Computed values

orthorhombic ordered Cd0.75Hg0.25Se (space group #38) by HSE06 => heat of formation -0.64 eV/atom